| compound | space group | case | method | remark | result |
|---|---|---|---|---|---|
| bare Ru(0001) | - | C atom (in C14H18Ru; bonded to H, 2 C and Ru; one of 4 alike) of reacted Ru(EtCp)2 (rearranged), coverage 0.99 per nm² | PBEsol ΔSCF on r2SCAN+rVV10 geometries | not checked against measurements; other products may be lower | core-level C 1s binding-energy shift (relative to C bonded to H, 2 C and Ru in gaseous Ru(EtCp)2, a mean over 8 such atoms, after adding the adsorbate-free surface's work function) -0.25 eV |
| cubic InP | F-43m, No. 216 | Mg dopant on an In site adjacent to a Be dopant on an In site (MgIn–BeIn), charge 0, atom: Be with 4 P at 2.16 to 2.21 Å, part of the defect | PBEsol ΔSCF on r2SCAN geometries | such values missed their lab check, which had only other elements; one k-point can split like atoms by about 0.3 eV | Be 1s core-level shift with respect to Be_In in the -1 charge state 0.04 eV |
| CdTe (space group F-43m) doped with 4.5×10²⁰ cm⁻³ Br occupying 3.12% of the Te sublattice | - | periodic array of neutral dopants, at the undoped r2SCAN+rVV10 lattice, no spin-orbit coupling | DFT (r2SCAN) | not checked against measurements | doped-to-undoped band velocity ratio at the Fermi surface, corrected for supercell band folding 0.96; spectral weight of the unfolded band at the Fermi surface 85 %; Br-projected weight of the band at EF 2.6 %; host band weight on the substitution site before doping (at the Fermi surface) 1.7 % |
| single oxygen vacancy near the interface between (100)-oriented orthorhombic HfO2 and the amorphous SiO2 beneath it | - | 0.7 Å into the orthorhombic HfO2 from interface 1 | hybrid DFT (HSE06) | one site in one model; this method missed its lab check | CTL (0/-1) relative to the o-HfO2 VBM 5.69 eV; CTL (-1/-2) relative to the o-HfO2 VBM 5.91 eV |
| CdS:Al (wurtzite, P6₃mc) with Al replacing 1.39% of the Cd atoms (2.8×10²⁰ cm⁻³) | - | periodic array of neutral dopants, at the undoped r2SCAN+rVV10 lattice, no spin-orbit coupling | LAK on r2SCAN geometries | the same calculation in HSE06 missed its lab check | Burstein–Moss shift of the undoped host at the same electron concentration in the rigid-band approximation 0.715 eV; rigid-band electron optical effective mass of the undoped host at equal carrier density 0.317 mₑ; unscreened intraband plasma energy ħω_p of the dopant-free host with the Fermi level rigidly shifted to the same electron density 1.10 eV |
| Si | Fd-3m | interstitial K at the perfect screw dislocation, Burgers vector 1/2⟨110⟩, line along ⟨110⟩, core structure: glide set, reconstructed with a double period, one defect per 15.4 Å of line | DFT (r2SCAN) | not checked against measurements | charge transition level ε(+1/-1) in the bulk, relative to the VBM 0.56 eV |
| monoclinic ZrO2 | - | Ti dopant on a Zr site adjacent to a N dopant on an O site (TiZr–NO), charge -1, on the O site with 4 Zr at 2.15 to 2.27 Å, atom: Ti with 1 N at 1.94 Å and 6 O at 1.96 to 2.39 Å, part of the defect | r2SCAN ΔSCF | such values missed their lab check, which had only other elements | Ti 2p core-level shift with respect to Ti_Zr in the 0 charge state -0.88 eV; initial-state contribution to the Ti 2p core-level shift relative to substitutional Ti on the Zr site in charge state 0 -0.76 eV; final-state component of the Ti 2p CLS (vs. Ti_Zr with q = 0) -0.12 eV |
| transition state of the gas-phase oxidative addition Pt(CH3)2(cod) + Cl2 → Pt(CH3)2(cod)Cl2 | - | singlet path; cod: 1,5-cyclooctadiene | ωB97X-D3(BJ) | - | breaking Cl–Cl bond length 3.27 Å; Mayer bond index of the cleaving Cl–Cl bond 0.04; transition-state Pt-Cl separation for the shorter forming bond 2.24 Å; shorter forming Pt-Cl bond, Mayer bond order 1.03; r(Pt–Cl) of the longer forming bond 4.42 Å; Mayer bond order for the longer incipient Pt-Cl bond 0.08 |
| Ir(111) slab with a p(2×2) array of O adatoms in threefold fcc positions (¼ monolayer) | - | C atom (in C2H7NSi; bonded to 3 H and N; one of 2 alike) of reacted SiH3(NMe2) (split into C2H7NSi (on Ir and O), H (on Ir) and OH (with O from the slab, with no bond to the surface)), coverage 0.98 per nm² | PBEsol ΔSCF on r2SCAN+rVV10 geometries | its lab check passed, but had no case like this; other products may be lower | binding energy of the C 1s photoemission line (zero at the Fermi level, calibrated using one measured line) 284.85 eV |
| OH-terminated anatase TiO2(001) (4.7 terminal OH nm⁻²) | - | N atom (in C7H20NSi, which has no bond to the surface; bonded to H, 2 C and Si; donating an H bond to O) of reacted SiMe3(NEt2) (turned into C7H20NSi (with H from the slab, with no bond to the surface)), coverage 0.78 per nm² | HSE06 ΔSCF on r2SCAN+rVV10 geometries | not checked against measurements; the real surface's full reconstruction is left out; other products may be lower | core-level N 1s binding-energy shift (relative to N bonded to 2 C and Si in gaseous SiMe3(NEt2)) 3.09 eV |
| hydroxylated bixbyite Y2O3(111), with 3.1 bridging OH per nm² | - | reaction O-Y(MeCp)2* + H2O → O-Y(MeCp)(OH)* + MeCpH (co-reactant's ligand exchange; following O-H* + Y(MeCp)3 → O-Y(MeCp)2* + MeCpH; the grafted Y is bonded to one O and one OH of the surface), 1.94 nm² cell | RPBE//r2SCAN+rVV10 | r2SCAN+rVV10 missed its lab check on barriers; the barrier may be largely the molecule's release from another site; the path ends above the lowest product, and the step's own rise may be far lower | overall activation energy, largest rise from any state to a later one, with desorption included 0.85 eV |
| amorphous 1:1:2 indium-gallium-zinc oxide | - | Ga atom (bonded to 4 O at 1.85 to 1.91 Å), defect-free, quenched sample 7 | r2SCAN with semicore states | such values missed their lab check; a learned potential made the glass | ⁷¹Ga NMR quadrupolar coupling parameter C_Q 11.9 MHz |
| a-InGaO (In:Ga = 1:1) | - | In atom (bonded to 5 O; to 4 O without the defect; 2.58 Å from the defect) at interstitial H (charge -1; as a hydroxyl; nearest metals Ga at 2.3 Å, Ga at 2.5 Å, In at 2.6 Å, Ga at 2.6 Å and In at 2.9 Å) | LAK on r2SCAN geometries | such values missed their lab check, which had only other elements; a learned potential made the glass; metals trap two of the electrons, and in HSE06 such forms are almost never as stable as charge +1; includes a lasting rearrangement of the glass | ¹¹⁵In quadrupolar coupling constant C_Q 230 MHz |
| MoOCl4(a) → MoCl4(a) + O(a) on the Mo(110) surface with a preadsorbed zinc density of 14.3 atoms/nm² | - | 1.12 nm² cell | RPBE//rev-vdW-DF2 | only an estimate, as no saddle converged; it binds differently on the clean surface | ETS(covered) − ETS(clean), both relative to the gas phase 4.51 eV |
| B1 MgO | - | Na dopant on a Mg site adjacent to a N dopant on an O site (NaMg–NO), charge +1, spin 1/2, about Cs symmetry, nucleus: O with 6 Mg at 2.09 to 2.17 Å, 2.7 Å from the atom with the most spin, mean of 2 alike | r2SCAN on HSE06 geometries | this charge is never the stable one; in a test radical the isotropic part was over 25% off the all-electron value | a_iso(¹⁷O) -6.23 MHz; ¹⁷O anisotropic hfi parameter (A∥ − a)/2 -5.64 MHz |
| Au-Al compound AuAl2 | Fm-3m, No. 225 | vacancy-assisted Nb migration, on Al's site, paired with a vacancy of Al | optB86b-vdW on r2SCAN geometries | not checked against measurements | Eb(solute–vacancy), with Eb > 0 for attraction 0.54 eV |
| V_O near the SiO2/Si0.75Ge0.25(001) interface, Si0.75Ge0.25 strained to Si | - | 0.9 Å into the Si0.75Ge0.25 from interface 1, total charge 0, reaction: Si-Si + HCl → Si-Cl + H-Si | HISS + transition-state theory with a kT/h prefactor | one path at one site in one model; more than one step, with one saddle converged; not checked against measurements | log10 of the zero-point-energy-corrected forward reaction frequency in Hz (s⁻¹) at 125 °C 4.7; log10 of the zero-point-energy-corrected forward reaction frequency in Hz (s⁻¹) at 400 °C 8.3; log10 of the ZPE-corrected reverse rate constant in s⁻¹ at 125 °C -11.1; log10 of the ZPE-corrected reverse rate constant in s⁻¹ at 400 °C -1.0 |
| Cu adatom on Zn(2 ML)/Cu(100), pseudomorphic | - | - | DFT-PBEsol | the same calculation in r2SCAN+rVV10 missed its lab check on metal adatoms; the adatom is metastable, as it's lower once it enters or rearranges the surface; the adatom is partly embedded, or the surface buckles under it; the added element's arrangement is assumed | atomic adsorption energy with respect to the isolated atom (negative means binding) -3.485 eV |
| a-InZnO (In:Zn = 1:5) | - | O atom (neighbours Zn at 1.95 Å (which has 4 O), Zn at 1.96 Å (4 O), Zn at 1.96 Å (4 O), Zn at 2.01 Å (4 O)), defect-free, quenched sample 4 | r2SCAN ΔSCF | not checked against measurements; a learned potential made the glass | core-electron binding energy shift ΔCEBE of O 1s from the O mean in the defect-free film 0.21 eV |
| NiSi2 (nickel silicide) | Fm-3m, No. 225 | fluorite-type structure, in tension along [100], other stresses relaxed | DFT (r2SCAN) | not checked against measurements; in r2SCAN an instability sets in before the peak | nominal tensile strain at the stress maximum 62.5 % |
| zinc-blende CdTe | F-43m, No. 216 | interstitial H adjacent to an In dopant on a Cd site (H_i–In_Cd), charge 0, atom: In with 1 H at 1.78 Å and 4 Te at 2.83 to 3.57 Å, part of the defect | HSE06 ΔSCF on r2SCAN geometries | such values missed their lab check, which had only other elements | In 3d core-level shift with respect to In_Cd in the +1 charge state -0.82 eV |
| ligand loss from adsorbed Al(N(CH3)2)3F to adsorbed Al(N(CH3)2)2F plus adsorbed N(CH3)2 on D0₂₃ ZrAl3(110) with Al termination | - | - | r2SCAN+rVV10//rev-vdW-DF2 | this method puts whole depositions too far uphill | reaction energy at infinite separation of the adsorbed species -1.33 eV |
| A-La2O3 | - | B dopant on a La site (BLa), in the growth that favours it most, with chemical potentials relative to the elements of -0.4 eV for B and -1.98 eV for La | r2SCAN with HSE06 band edges | an unsure finite-size correction; not checked against measurements | formation energy (charge -4, Fermi level at VBM) 21.83 eV |
| a-InZnO (In:Zn = 1:2) | - | O atom (bonded to 1 In and 3 Zn; 3.39 Å from the defect) at interstitial H (charge +1; as a hydroxyl; nearest metals Zn at 2.2 Å, Zn at 2.5 Å, In at 2.6 Å, In at 2.6 Å and In at 2.8 Å) | DFT (r2SCAN) | such values missed their lab check; a learned potential made the glass | ¹⁷O quadrupolar coupling constant C_Q 1.85 MHz; η (EFG) 0.60 |